Simulation summary

Calculations on La2Si2O7 (space group P21/m) with r2SCAN yield a mean distance from the La site to its 7 nearest neighbours of 2.505 Å. Calculations on ordered TiS₁.₇₅Se₀.₂₅ (space group Pm) with PBE+D3(BJ) yield a formation energy of -1.37 eV/atom. With WC, we obtain for SrPbTi₂O₆ (space group I4mm) (remark: doubtful) an electron effective mass of 0.64 m_e. With SCAN, we obtain for SrTiO₃ (space group Amm2) (on the lattice of BaTiO3) a hole mass (harmonic mean over directions) of 1.313 m_e. Calculations on LiNbO3-type LiTaO₃ (+2.4% biaxial strain in the (0001) plane) with PBEsol (remark: without LO-TO splitting) yield a highest zone-center phonon of 896 cm-1. Calculations on GaAl2Sb3 (space group P3m1) with revPBE+D3(BJ) yield a volume of 28.5 Å³/atom. Calculations on InCu3O2 (space group R-3m) with MACE-MPA-0 (machine-learned potential) (remark: doubtful: it relaxed to a cell whose proportions differ from the given one's by over 8%) yield a formation energy of -0.53 eV/atom. Calculations on SnSi₂C₃ (space group P3m1) (-3% biaxial strain in the (0001) plane, other dimensions held) with PBE (remark: without LO-TO splitting) yield a highest zone-center phonon of 907 cm-1.